First-principles data

With PBEsol on r²SCAN geometries, we obtain for vacancy-mediated migration of Zr in Ru2Al3 (I4/mmm) (Zr_Ru + V_Ru start, lowest-energy pair with Zr on the Al site, rich limits from the elemental phases or spontaneous vacancy formation, competing phases ignored) (remark: the same calculation in r2SCAN missed its lab check; diffusion in real samples may be far faster) a diffusion activation energy at the equilibrium vacancy concentration under Ru-rich conditions of 5.22 eV and a diffusion activation energy at the equilibrium vacancy concentration under Al-rich conditions of 3.54 eV.

With r²SCAN molecular dynamics, we obtain for the recoil ejection of OH from the surface of H-capped Si0.5Ge0.5(100)-(2×1) surface (one H per dimer atom) to which 19.6 O per nm² have been added (single trajectory, recoil energy 7.25 eV, whole OH group kicked along the outward surface normal, 1 O–Si bond to the surface, group's O atom 1.43 Å below the topmost atom, 1.22 nm² cell, 0 K) an OH height at 6.19 fs relative to its initial position of 0.53 Å, an OH height at 13.62 fs relative to its initial position of 1.05 Å, an OH height at 22.49 fs relative to its initial position of 1.51 Å, an OH height at 35.99 fs relative to its initial position of 2.03 Å, an OH height at 51.88 fs relative to its initial position of 2.50 Å and an OH height at 72.88 fs relative to its initial position of 3.01 Å.

Calculations on a Sr–Si defect pair (SrLa–SiLa) in hexagonal La2O3 (P-3m1) (most stable configuration of each charge state) with DD-r²SCAN (remark: not checked against measurements) yield a ΔV_rel (q = -2, E_F = E_V) of 7.1 Å3, a relaxation volume of the defect with charge -2, electron chemical potential at the CBM of 6.1 Å3, a strain derivative of the defect formation energy, dE_f/dε, for biaxial tension in the (001) plane, q = -2, E_F at the VBM of -92 meV/%, a dE_f/dε for uniaxial stress ∥ [100] (ε > 0 in tension, q = -2, E_F = E_VBM, min. over orientations) of -23 meV/% and a maximum strain derivative of the defect formation energy over orientations, uniaxial tension along [100], charge state -2, Fermi level at the VBM of -11 meV/%.

Calculations on an O atom (bonded to 2 Ga and 2 Zn at 1.91 to 2.13 Å) in amorphous In-Ga-Zn oxide (In:Ga:Zn = 2:3:1) (defect-free, quenched sample 8) with r²SCAN with semicore states (remark: such values missed their lab check; a learned potential made the glass) yield a C_Q(¹⁷O) of 3.64 MHz.

With HSE06 on r²SCAN geometries, we obtain for an O atom (bonded to 3 In and 1 Zn; 3.41 Å from the defect) at interstitial H (charge -1; as H on metal; nearest metals Zn at 1.6 Å, In at 2.0 Å, Zn at 2.4 Å, Zn at 2.7 Å and Zn at 3.1 Å) in amorphous oxide of In and Zn in the atomic ratio 1:1 (remark: such values missed their lab check; a learned potential made the glass; usually not the lowest form at this charge; includes a lasting rearrangement of the glass; the sign means little, as η is near 1) a C_Q(¹⁷O) of -1.33 MHz.

Calculations on monoclinic (P21/c) ZrO2 with La on 12.5% of the cation sites and Mo on 6.25% of the cation sites (stress-free, one quasi-random Zr26La4Mo2O64 cell) with r²SCAN+rVV10 (remark: the monoclinic phase is strongly distorted) yield an effective CN of O of 2.9 and an average bond length of O of 2.110 Å.

With DFT-HSE06, we obtain for Mn on Si's site in Si2N2O (Cmc21) (charge 0, spin 3/2, about C1 symmetry, nucleus: O with 1 Si at 1.62 Å and 1 Mn at 1.77 Å, 1.77 Å from the atom with the most spin) a ¹⁷O isotropic hyperfine coupling constant of -6.37 MHz, an anisotropic part b of the ¹⁷O hyperfine interaction (A∥ = a_iso + 2b) of -4.57 MHz, a ¹⁷O nuclear quadrupole coupling e²Qq/h of -3.67 MHz, an asymmetry of the EFG tensor of 0.30, a net spin within the atom's Voronoi cell of 0.084 electrons and a s-orbital spin population in the atom's PAW sphere of 0.002 electrons.

With LAK on r²SCAN geometries, we obtain for Si:O (Fd-3m, [O] = 7.7×10²⁰ cm⁻³, 1.56% of Si sites) (host at its undoped r2SCAN lattice constants, regularly spaced neutral dopants with local mm2 symmetry, without spin-orbit effects) (remark: not checked against measurements) a scattering potential of the dopant for conduction electrons (product of cell volume and r.m.s. matrix element, wave vector change 0.58 Å⁻¹, 0.04 eV from the band edge) of 22 eV Å³.

Calculations on bulk AlN (P63mc) in which boron occupies 2.78% of the aluminum positions (impurity density 1.3×10²¹ cm⁻³) (periodically doped with neutral impurities, r2SCAN cell parameters from before doping, excluding SOC) with LAK on r²SCAN geometries (remark: not checked against measurements) yield a calculated energy gap of the pure host crystal of 5.365 eV and a calculated minimum filled-to-empty band gap E_gap of the doped material across the Brillouin-zone sampling points of 5.220 eV.

Calculations on a Mg interstitial (Mg_i) in BN (F-43m) (charge-neutral) with PBEsol (partly with r²SCAN force constants) + T-matrix and Boltzmann transport (remark: the same calculation in r2SCAN missed its lab check; rough, as it's largely extrapolated to long waves; from a small supercell, whose images affect the defect strongly) yield a κ_lat(300 K) at a defect concentration of 1×10²¹ cm⁻³ of 87.3 W/(m·K).

With optB88-vdW//rev-vdW-DF2, we obtain for Ni(CH2CHCH2)2* → Ni(CH2CHCH2)(CH2CCH2)* + H* on the Ni-terminated δ-Ni2Si(100) surface (b < a < c setting) with 5.7 Cl/nm² preadsorbed (surface cell area 1.05 nm²) (remark: the same calculation in rev-vdW-DF2 missed its lab check on clean surfaces' barriers; the layer rearranges into a higher form than its reference, and a lower one may exist; DFT didn't follow the whole path; it binds differently on the clean surface) a change in apparent activation energy relative to the clean surface, both measured from the gas phase of 1.31 eV.

Calculations on an ordered monolayer of the sulfonic acid C12H26O3S (R-SO3H → RSO3* + ½ H2, R = dodecyl) on clean Al(111) (Γ = 4.84 molecules nm⁻², 1/cell) with r²SCAN+rVV10 on rev-vdW-DF2 geometries (remark: this kind of calculation missed its lab check; such changes were mostly too negative; a thicker slab binds a little more weakly) yield a change in work function after coating (Δφ) of -2.11 eV.